Calculated properties

## rhombohedral SrGe(BO₃)₂ in No. 148
r2SCAN results
rigidity modulus: 62 GPa
Young's modulus: 161 GPa

## Ca7CuV8O16 in C2/m
r²SCAN+U results
rigidity modulus: 80 GPa
Young's modulus: 204 GPa

## orthorhombic LuIn₂ in No. 65
r2SCAN results
rigidity modulus: 40 GPa
Young's modulus: 98 GPa

## LaAu2In3 in C2/m
r2SCAN results
rigidity modulus: 24 GPa
Young's modulus: 66 GPa